First-principles data

- rutile TiO2, (001) film at 25% of the full misfit strain on RhO2, space group P42/mnm, ideal rutile axes with a ≤ b, single domain, T = 0 K, constant strain: r2SCAN+rVV10 with PBEsol's Born charges and ε∞ (remark: this method missed its lab check; undoped rutile TiO2 comes out much too soft) out-of-plane εr between E = −1 and +1 MV/cm 278, induced polarization along the film normal at E = 1 MV/cm 24.51 μC/cm2, dielectric energy storage density under a field of 1 MV/cm perpendicular to the film 10.88 J/cm³
- CaZrO3 perovskite, film with 0% biaxial strain in the (111) plane, P21/c symmetry, pseudocubic frame with a ≤ b ≤ c, single-domain state at constant strain and 0 K: PBEsol (remark: not checked against measurements) out-of-plane εr between E = −1 and +1 MV/cm 44.1, induced polarization along the film normal at E = 1 MV/cm 3.81 μC/cm2, dielectric energy storage density under a field of 1 MV/cm perpendicular to the film 1.89 J/cm³
- perovskite SrTiO3 with 1 Zn and 2 Nb both substituting for Ti per 8 formula units, minimum-energy configuration among those sampled, fully optimized, P1 symmetry, a ≤ b ≤ c in pseudocubic notation, monodomain, clamped-cell response at 0 K: PBEsol (remark: the same calculation in r2SCAN+rVV10 missed its lab check; functionals give different space groups; seems to include a switch that may be irreversible; the cell is polar, so this may be a frozen ferroelectric's response; omits the quantum motion that keeps real SrTiO3 non-polar) dielectric constant along a between fields of ±1 MV/cm 196, electric-field-induced polarisation at 1 MV/cm along the stiffer of the ±a directions 10.66 μC/cm2, energy storage density at 1 MV/cm along the a axis, in the stiffer sense 4.08 J/cm³, ΔPa at E = 1 MV/cm (softer polarity) 23.87 μC/cm2, Wst (1 MV/cm, E ∥ a, softer sense) 3.90 J/cm³
- MgO in the B1 (NaCl) phase, (001) film clamped to the lattice of VN, space group I4/mmm, pseudocubic axes a ≤ b, single domain at 0 K and fixed strain: PBEsol (remark: not checked against measurements; r2SCAN+rVV10 misses the rise in permittivity seen in real (Be,Mg)O films) out-of-plane εr between E = −1 and +1 MV/cm 15.4, induced polarization along the film normal at E = 1 MV/cm 1.28 μC/cm2, dielectric energy storage density under a field of 1 MV/cm perpendicular to the film 0.64 J/cm³
- perovskite SrTiO3 with 2 In for Ti and 1 O vacancy in 8 formula units, lowest arrangement found, stress-free, space group P1, pseudocubic axes a ≤ b ≤ c, single domain at 0 K and fixed strain: PBEsol (remark: the same calculation in r2SCAN+rVV10 missed its lab check; the cell is polar, so this may be a frozen ferroelectric's response; omits the quantum motion that keeps real SrTiO3 non-polar) dielectric constant along a between fields of ±1 MV/cm 104, electric-field-induced polarisation at 1 MV/cm along the stiffer of the ±a directions 7.27 μC/cm2, energy storage density at 1 MV/cm along the a axis, in the stiffer sense 3.17 J/cm³, ΔPa at E = 1 MV/cm (softer polarity) 11.04 μC/cm2, Wst (1 MV/cm, E ∥ a, softer sense) 4.81 J/cm³
- anatase TiO2 with 1 Y for Ti and 1 Sb for Ti in 8 formula units, lowest arrangement found, stress-free, space group P1, the ideal anatase cell's axes a ≤ b, single domain at 0 K and fixed strain: r2SCAN+rVV10 with PBEsol's Born charges and ε∞ (remark: this method missed its lab check; functionals disagree on whether it's polar; seems to include a switch that may be irreversible; the cell is polar, so this may be a frozen ferroelectric's response) ΔD/(ε0 ΔE) along b between E = ±1 MV/cm 84.4, field-induced polarization at 1 MV/cm along the b axis, for the stiffer field polarity 4.28 μC/cm2, b-axis energy storage density (ESD) at 1 MV/cm in the stiffer sense 2.00 J/cm³, induced dipole moment per unit volume at 1 MV/cm along the dielectrically softer sense of b 10.49 μC/cm2, b-axis energy storage density (ESD) at 1 MV/cm in the softer sense 2.27 J/cm³
- NdGaO3 perovskite, single-domain Pnma phase at 0 K, lattice fixed at its stress-free parameters, a ≤ b ≤ c in pseudocubic notation: LDA (remark: not checked against measurements) εr along c between E = −1 and +1 MV/cm 20.1, Pc(Ec = 1 MV/cm) − Pc(0) for a field along c 1.69 μC/cm2, volumetric capacitive energy density at 1 MV cm⁻¹ along c 0.85 J/cm³
- Ruddlesden-Popper Sr4Ti3O10 with 2 Al for Ti and 1 O vacancy in 2 formula units, lowest arrangement found, stress-free, space group Amm2, the ideal Ruddlesden-Popper cell's axes a ≤ b, single domain at 0 K and fixed strain: PBEsol (remark: the same calculation in r2SCAN+rVV10 missed its lab check) ΔD/(ε0 ΔE) along b between E = ±1 MV/cm 52.2, P(1 MV/cm) − P(0) along b 4.53 μC/cm2, Wst (1 MV/cm, E ∥ b) 2.22 J/cm³
- SrTiO3 (perovskite, 8 f.u.) with Y-for-Sr substitution (×2) and Sr vacancy (×1), lowest arrangement found, stress-free, space group Pmm2, pseudocubic axes a ≤ b ≤ c, single domain at 0 K and fixed strain: PBEsol (remark: the same calculation in r2SCAN+rVV10 missed its lab check; the cell is polar, so this may be a frozen ferroelectric's response; omits the quantum motion that keeps real SrTiO3 non-polar) ΔD/(ε0 ΔE) along b between E = ±1 MV/cm 78.1, P(1 MV/cm) − P(0) along b 6.83 μC/cm2, Wst (1 MV/cm, E ∥ b) 3.31 J/cm³
- perovskite SrTiO3 with 1 Ga and 1 Ta both substituting for Ti per 8 formula units, lowest arrangement found, stress-free, space group R3, pseudocubic axes a ≤ b ≤ c, single domain at 0 K and fixed strain: r2SCAN+rVV10 with PBEsol's Born charges and ε∞ (remark: this method missed its lab check; functionals disagree on whether it's polar; seems to include a switch that may be irreversible; the cell is polar, so this may be a frozen ferroelectric's response; omits the quantum motion that keeps real SrTiO3 non-polar) εr along c between E = −1 and +1 MV/cm 166, field-induced polarisation along c at 1 MV/cm, stiffer sense 9.20 μC/cm2, stored energy density U for a 1 MV/cm field in the less polarizable sense of the c axis 3.77 J/cm³, field-induced polarisation along c at 1 MV/cm, softer sense 19.98 μC/cm2, stored energy density at 1 MV/cm along c (softer field polarity) 3.71 J/cm³
- (100)-oriented TiO2/ZrO2 superlattice in the rutile structure, 2 and 1 cation planes in turn, stress-free, space group Pnn2, the ideal rutile cell's axes, single domain at 0 K and fixed strain: PBEsol (remark: the same calculation in r2SCAN+rVV10 missed its lab check; the rutile cell can't hold a distortion that may lower it; the cell is polar, so this may be a frozen ferroelectric's response; undoped rutile TiO2 comes out much too soft) secant permittivity along the layer normal between ±1 MV/cm 58.6, dielectric polarisation induced along the layer normal by a 1 MV cm⁻¹ field 5.10 μC/cm2, stored energy density U at 1 MV/cm along the stacking direction 2.55 J/cm³
- Sn-substituted rutile TiO2 (1 Sn_Ti per 8-f.u. cell), (110) film coherently strained to SnO2, space group Cm, ideal rutile axes with a ≤ b, single domain, constant strain, T = 0 K: r2SCAN+rVV10 with PBEsol's Born charges and ε∞ (remark: this method missed its lab check; the cell is polar, so this may be a frozen ferroelectric's response; undoped rutile TiO2 comes out much too soft) out-of-plane εr between E = −1 and +1 MV/cm 71.5, induced polarization along the film normal at E = 1 MV/cm 6.24 μC/cm2, dielectric energy storage density under a field of 1 MV/cm perpendicular to the film 3.05 J/cm³
- anatase (TiO2)_8 containing 1 substitutional Si at Ti positions, (101) film at -2% biaxial strain, space group Cm, the ideal anatase cell's axes, single domain at 0 K and fixed strain: PBEsol (remark: the same calculation in r2SCAN+rVV10 missed its lab check) out-of-plane εr between E = −1 and +1 MV/cm 45.9, out-of-plane polarization change ΔP⊥ under a field of 1 MV/cm applied in the stiffer sense 3.96 μC/cm2, capacitive energy density at 1 MV/cm (E ⊥ film plane, stiffer bias direction) 1.97 J/cm³
- 8-formula-unit anatase TiO2 cell containing 1 Sr_Ti and 2 F_O, most stable ordering identified (P-42m), optimized at zero stress, undistorted anatase axes labeled so that a ≤ b, single-domain state at 0 K and fixed strain: r2SCAN+rVV10 with PBEsol's Born charges and ε∞ (remark: this method missed its lab check) ΔD/(ε0 ΔE) along b between E = ±1 MV/cm 45.2, P(1 MV/cm) − P(0) along b 3.91 μC/cm2, Wst (1 MV/cm, E ∥ b) 1.95 J/cm³
- MgO in the B1 (NaCl) phase, film with -1% biaxial strain in the (111) plane, R-3m symmetry, pseudocubic frame with a ≤ b ≤ c, single-domain state at constant strain and 0 K: PBEsol (remark: not checked against measurements; r2SCAN+rVV10 misses the rise in permittivity seen in real (Be,Mg)O films) out-of-plane εr between E = −1 and +1 MV/cm 9.66, induced polarization along the film normal at E = 1 MV/cm 0.77 μC/cm2, dielectric energy storage density under a field of 1 MV/cm perpendicular to the film 0.38 J/cm³
- anatase TiO2 co-doped with 1 La substituting for Ti and 1 interstitial Li per 8 formula units, lowest-energy arrangement identified, zero stress, space group P1, ideal anatase setting with a ≤ b, monodomain, clamped (constant-strain) response at 0 K: PBEsol (remark: the same calculation in r2SCAN+rVV10 missed its lab check; the cell is polar, so this may be a frozen ferroelectric's response) ΔD/(ε0 ΔE) along b between E = ±1 MV/cm 55.4, field-induced polarization at 1 MV/cm along the b axis, for the stiffer field polarity 4.33 μC/cm2, b-axis energy storage density (ESD) at 1 MV/cm in the stiffer sense 2.10 J/cm³, induced dipole moment per unit volume at 1 MV/cm along the dielectrically softer sense of b 5.30 μC/cm2, b-axis energy storage density (ESD) at 1 MV/cm in the softer sense 2.72 J/cm³
- rutile TiO2 with 2 Ga for Ti and 1 Mo for Ti in 8 formula units, lowest arrangement found, stress-free, space group Imm2, the ideal rutile cell's axes a ≤ b, single domain at 0 K and fixed strain: PBEsol (remark: the same calculation in r2SCAN+rVV10 missed its lab check; the cell is polar, so this may be a frozen ferroelectric's response; undoped rutile TiO2 comes out much too soft) ΔD/(ε0 ΔE) along b between E = ±1 MV/cm 89.8, field-induced polarization at 1 MV/cm along the b axis, for the stiffer field polarity 7.78 μC/cm2, b-axis energy storage density (ESD) at 1 MV/cm in the stiffer sense 3.47 J/cm³, induced dipole moment per unit volume at 1 MV/cm along the dielectrically softer sense of b 7.95 μC/cm2, b-axis energy storage density (ESD) at 1 MV/cm in the softer sense 3.56 J/cm³
- RP-structured Ba3Zr2O7, single-domain I4/mmm phase at 0 K, (001) thin film with 0% in-plane biaxial strain, axes as in the undistorted RP cell, a ≤ b, strain held fixed: r2SCAN+rVV10 with PBEsol's Born charges and ε∞ (remark: not checked against measurements; functionals give different space groups) out-of-plane εr between E = −1 and +1 MV/cm 23.8, induced polarization along the film normal at E = 1 MV/cm 2.02 μC/cm2, dielectric energy storage density under a field of 1 MV/cm perpendicular to the film 1.01 J/cm³
- TiO2 in the rutile structure with Sc on 2 of the Ti sites and 1 O site left vacant in 8 formula units, lowest-energy configuration found, (001) film under +2% biaxial strain, space group Imm2, ideal rutile axes with a ≤ b, single domain, 0 K, constant strain: PBEsol (remark: the same calculation in r2SCAN+rVV10 missed its lab check; undoped rutile TiO2 comes out much too soft) out-of-plane εr between E = −1 and +1 MV/cm 39.9, induced polarization along the film normal at E = 1 MV/cm 3.44 μC/cm2, dielectric energy storage density under a field of 1 MV/cm perpendicular to the film 1.71 J/cm³
- (Ga, Ta) co-doped rutile TiO2 with 4 Ga and 4 Ta on Ti sites in 8 formula units, lowest arrangement found, stress-free, space group P-421m, the ideal rutile cell's axes a ≤ b, single domain at 0 K and fixed strain: LDA (remark: the same calculation in r2SCAN+rVV10 missed its lab check; undoped rutile TiO2 comes out much too soft) ΔD/(ε0 ΔE) along b between E = ±1 MV/cm 33.9, P(1 MV/cm) − P(0) along b 2.91 μC/cm2, Wst (1 MV/cm, E ∥ b) 1.46 J/cm³
- anatase TiO2 co-doped with 4 In and 4 Sb on Ti sites per 8 formula units, most stable ordering identified (I-4m2), optimized at zero stress, undistorted anatase axes labeled so that a ≤ b, single-domain state at 0 K and fixed strain: LDA (remark: the same calculation in r2SCAN+rVV10 missed its lab check) ΔD/(ε0 ΔE) along b between E = ±1 MV/cm 10.6, P(1 MV/cm) − P(0) along b 0.85 μC/cm2, Wst (1 MV/cm, E ∥ b) 0.43 J/cm³
- SrSnO3 perovskite, film orientation: (001), biaxial strain: -2%, space group: P21/m, axes: pseudocubic with a ≤ b, single domain, fixed strain, 0 K: r2SCAN+rVV10 with PBEsol's Born charges and ε∞ (remark: not checked against measurements) out-of-plane εr between E = −1 and +1 MV/cm 17.6, induced polarization along the film normal at E = 1 MV/cm 1.47 μC/cm2, dielectric energy storage density under a field of 1 MV/cm perpendicular to the film 0.73 J/cm³
- anatase TiO2 co-doped with 1 Ga and 1 Ta on Ti sites per 16 formula units, lowest arrangement found, stress-free, space group Pmm2, the ideal anatase cell's axes a ≤ b, single domain at 0 K and fixed strain: r2SCAN+rVV10 with PBEsol's Born charges and ε∞ (remark: this method missed its lab check) dielectric constant along a between fields of ±1 MV/cm 52.7, a-axis polarisation induced by a field of 1 MV/cm 4.58 μC/cm2, Wst (1 MV/cm, E ∥ a) 2.28 J/cm³
- (100)-oriented TiO2/ZrO2 superlattice in the rutile structure, 2 and 2 cation planes in turn, stress-free, space group Pc, the ideal rutile cell's axes, single domain at 0 K and fixed strain: PBEsol (remark: the same calculation in r2SCAN+rVV10 missed its lab check; the cell is polar, so this may be a frozen ferroelectric's response; undoped rutile TiO2 comes out much too soft) secant permittivity along the layer normal between ±1 MV/cm 44.8, dielectric polarisation induced along the layer normal by a 1 MV cm⁻¹ field 3.88 μC/cm2, stored energy density U at 1 MV/cm along the stacking direction 1.93 J/cm³